First-principles data

r2SCAN+rVV10 predicts that Fr$_{2}$LiAmI$_{6}$ (Fm$\bar{3}$m) has an effective density of valence states at 300 K of 2e+20 per cm³, a distance to the next valence band of its spin of 0.00 eV and a distance to the valence top of the other spin of 0.36 eV. r2SCAN+U gives BiV$_{5}$O$_{10}$ (C2/m) an effective density of valence states at 300 K of 1.8e+20 per cm³, a distance to the next valence band of its spin of 0.00 eV and a distance to the valence top of the other spin of 0.22 eV. r2SCAN+U predicts that K$_{3}$Ba$_{2}$WO$_{6}$ (P$\bar{1}$) has an effective density of valence states at 300 K of 9.8e+20 per cm³, a distance to the next valence band of its spin of 2.16 eV and a distance to the valence top of the other spin of 2.19 eV. r²SCAN gives NdGdS$_{3}$ (Cmcm) an effective density of valence states at 300 K of 9.8e+18 per cm³, a distance to the next valence band of its spin of 0.31 eV and a distance to the valence top of the other spin of 0.21 eV. r2SCAN+rVV10 predicts that BaPu$_{2}$Se$_{4}$ (Cmcm) has an effective density of valence states at 300 K of 4.1e+20 per cm³, a distance to the next valence band of its spin of 0.00 eV and a distance to the valence top of the other spin of 0.04 eV. r2SCAN+U predicts that Nd2CoMnO6 (P21/c) has an effective density of valence states at 300 K of 1e+20 per cm³, a distance to the next valence band of its spin of 0.00 eV and a distance to the valence top of the other spin of 0.04 eV. r²SCAN predicts that TlGdMo$_{2}$O$_{8}$ (P$\bar{3}$m1) has an effective density of valence states at 300 K of 7.4e+19 per cm³, a distance to the next valence band of its spin of 0.27 eV and a distance to the valence top of the other spin of 0.07 eV. r²SCAN gives BaCu(PO$_{4}$)F (P2$_{1}$2$_{1}$2$_{1}$) an effective density of valence states at 300 K of 5.1e+20 per cm³, a distance to the next valence band of its spin of 0.00 eV and a distance to the valence top of the other spin of 0.47 eV.